When trigonal NbMoCN (P3m1, No. 156) is calculated with LDA, the density of states within about 0.2 eV of the Fermi level is 0.295 states/eV per atom and the mean Fermi velocity is 3.426 10⁵ m/s. When hexagonal ordered W0.5Mo0.5N (P-6m2, No. 187) (biaxially strained by +1% in the (0001) plane) is calculated with BLYP, the density of states within about 0.2 eV of the Fermi level is 0.616 states/eV per atom, the mean Fermi velocity is 5.542 10⁵ m/s, the energy relative to the unstrained cell is 3.317 meV/atom and the mean in-plane stress, positive in tension is 5.487 GPa. We ran TPSS on SrNb2C2 (P2/m) (-2% biaxial strain in the (010) plane) and found that its density of states within about 0.2 eV of the Fermi level is 0.447 states/eV per atom. When cubic Zr3VC4 (Pm-3m, No. 221) (under biaxial strain of +2% in the (110) plane, other dimensions fixed) is calculated with WC, the density of states within about 0.2 eV of the Fermi level is 0.373 states/eV per atom. When SrCaCu2O4 (P4/mmm) (-3% biaxial strain in the (110) plane, other dimensions held) is calculated with AM05, the density of states within about 0.2 eV of the Fermi level is 0.178 states/eV per atom, the energy relative to the unstrained cell is 21.34 meV/atom and the mean in-plane stress, positive in tension is -9.893 GPa. When tetragonal TaNbSe5 (I4mm, No. 107) is calculated with RPBE, the density of states within about 0.2 eV of the Fermi level is 0.541 states/eV per atom. We ran r2SCAN+rVV10 on monoclinic FeCoB2 (P21/m, No. 11) (uniaxial strain ∥ [100]: +3%) (remark: doubtful) and found that its density of states within about 0.2 eV of the Fermi level is 0.434 states/eV per atom, its spin polarisation near the Fermi level is -43.69 %, its largest spin moment on one atom is 1.794 μB, its energy relative to the unstrained cell is 5.910 meV/atom and its uniaxial stress, positive in tension is 7.829 GPa. When rhombohedral divanadium trioxide (R-3m, No. 166) (8 GPa) is calculated with PBE, the density of states within about 0.2 eV of the Fermi level is 0.332 states/eV per atom. We ran rev-vdW-DF2 on trigonal WReSe3Te (P3m1, No. 156) and found that its density of states within about 0.2 eV of the Fermi level is 0.555 states/eV per atom. When In2NP (R3m) is calculated with PBE+D2, the density of states within about 0.2 eV of the Fermi level is 0.126 states/eV per atom. We ran revPBE on monoclinic RhCuAl2 (P2/m, No. 10) and found that its density of states within about 0.2 eV of the Fermi level is 0.336 states/eV per atom and its mean Fermi velocity is 6.951 10⁵ m/s. When cubic Cu2AgSn (Fm-3m, No. 225) is calculated with WC, the density of states within about 0.2 eV of the Fermi level is 0.221 states/eV per atom and the mean Fermi velocity is 11.99 10⁵ m/s. When orthorhombic Ag6GaSn (Pmm2, No. 25) is calculated with PBEsol, the density of states within about 0.2 eV of the Fermi level is 0.268 states/eV per atom. When WTiO4 (I-4m2) (+3% biaxial strain in the (001) plane) is calculated with r2SCAN, the density of states within about 0.2 eV of the Fermi level is 0.414 states/eV per atom, the energy relative to the unstrained cell is 38.74 meV/atom and the mean in-plane stress, positive in tension is 17.58 GPa. We ran PBE on rhombohedral CdMnO2 (R-3m, No. 166) (biaxially strained by +1.5% in the (0001) plane) (remark: not the ground state; doubtful) and found that its density of states within about 0.2 eV of the Fermi level is 0.147 states/eV per atom and its spin polarisation near the Fermi level is 84.65 %. When rhombohedral W2Si3C5 (R3m, No. 160) is calculated with PBEsol, the density of states within about 0.2 eV of the Fermi level is 0.274 states/eV per atom.